Langmuir–Hinshelwood step cyclo[C(CHCH3)CHCHCHCH](a) + O(a) → cyclo[C(CHCH2)CHCHCHCH](a) + OH(a) over Rh(100) by rev-vdW-DF2 (remark: a lower path, on which other bonds change too, may exist) => C-H distance in the transition state (breaking bond) 1.34 Å, H-O distance in the transition state (forming bond) 1.23 Å, magnitude of the transition state's imaginary frequency (rigid slab) 1250 cm-1, net Bader charge on the adsorbate in the transition state -0.73 e, zero-point correction to the forward barrier -0.12 eV